First-principles data

Calculations on Pt3Pd4NiSi8 in #6 with WC yield a N(E) within ~0.4 eV of E_F of 0.255 states/eV per atom. Calculations on TiWCN in P3 with TPSS yield a N(E) within ~0.4 eV of E_F of 0.353 states/eV per atom. With BLYP, we obtain for cobalt monoaluminide (CoAl) in #166 (moments aligned ferromagnetically) a N(E) within ~0.4 eV of E_F of 0.882 states/eV per atom, a spin polarisation near the Fermi level of -42.47 % and a maximum atom-resolved spin moment of 0.802 μB. With PBEsol, we obtain for HfCo6Ge3Si3 in #187 (under uniaxial strain of -0.75% in the [11-20] direction) a N(E) within ~0.4 eV of E_F of 0.670 states/eV per atom, a strain energy per atom of 0.729 meV per atom and a uniaxial normal stress (compression negative) of -2.363 GPa. With revTPSS, we obtain for CoNi3Si8 in Pmmm (+1.5% biaxial strain in the (001) plane) a N(E) within ~0.4 eV of E_F of 0.206 states/eV per atom. With r2SCAN, we obtain for Mn5Ga3Al2 in #12 (treated as non-magnetic) a N(E) within ~0.4 eV of E_F of 1.726 states/eV per atom. Calculations on GeCO4 in #125 (at the lattice parameters of SnCO4) with PBEsol (remark: doubtful) yield a N(E) within ~0.4 eV of E_F of 0.542 states/eV per atom. Calculations on Al13Os4 in #12 (under uniaxial strain of +1.5% in the [100] direction) with PW91 yield a N(E) within ~0.4 eV of E_F of 0.248 states/eV per atom. With r2SCAN, we obtain for TiZrSe4 in #166 (at 10 GPa) a N(E) within ~0.4 eV of E_F of 0.442 states/eV per atom. Calculations on HfZr2Ti3N6 in #8 (biaxially strained by -1.5% in the (001) plane) with PBEsol yield a N(E) within ~0.4 eV of E_F of 0.348 states/eV per atom, a strain energy per atom of 9.600 meV per atom and an average of the two in-plane principal stresses (tension taken as positive) of -9.870 GPa. Calculations on HfTiN2 in P3m1 with PBE yield a N(E) within ~0.4 eV of E_F of 0.375 states/eV per atom. Calculations on CoAl5 in #167 (at the lattice parameters of MoAl5) with PBEsol yield a N(E) within ~0.4 eV of E_F of 0.668 states/eV per atom. Calculations on Lu2CoRu5B4 in #65 with PBEsol yield a N(E) within ~0.4 eV of E_F of 0.643 states/eV per atom. Calculations on Hg2Mn2N in #65 (at the lattice parameters of Mg2Mn2N) with PBE yield a N(E) within ~0.4 eV of E_F of 0.694 states/eV per atom and a maximum atom-resolved spin moment of 3.622 μB. Calculations on pyrite-type osmium(IV) sulfide in #205 with PBE (remark: doubtful) yield a N(E) within ~0.4 eV of E_F of 0.062 states/eV per atom. With LDA, we obtain for Cr5Te8 in #164 (at 1 GPa) a N(E) within ~0.4 eV of E_F of 0.463 states/eV per atom, a spin polarisation near the Fermi level of 57.88 % and a maximum atom-resolved spin moment of 3.233 μB.